DFT results

tantalum trialuminide in I4/mmm, no. 139, D0₂₂, ideal tension in [111], relaxed transverse and shear stresses | r²SCAN (remark: past the first instability in r2SCAN) | shortest interatomic distance d(Ta–Al) at the highest stress for pairs that were neighbours before straining: 2.66 Å | longest Ta-Al distance at maximum stress among pairs that are neighbours in the undeformed lattice: 3.43 Å | shortest Al–Al bond length at peak stress among bonds present in the unstrained crystal: 2.59 Å | maximum Al-Al distance at maximum stress among pairs that are neighbors at zero strain: 3.40 Å
clean Mo(110), one impact of a neutral 75 eV Ar atom, target at 0 K, bombarded at normal incidence, line of incidence 0.87 Å from Mo in the surface plane and 0.84 Å from Mo 2.1 Å beneath it, depth zero at the highest host atom, negative on the vacuum side | r²SCAN molecular dynamics (remark: one trajectory, not a mean) | rise in potential energy 23.5 fs into the simulation: 16.20 eV | rise in potential energy 41 fs into the simulation: 26.44 eV | rise in potential energy 99.6 fs into the simulation: 40.36 eV | rise in potential energy 159.3 fs into the simulation: 35.08 eV | rise in potential energy 197.3 fs into the simulation: 29.50 eV | rise in potential energy 237.6 fs into the simulation: 29.36 eV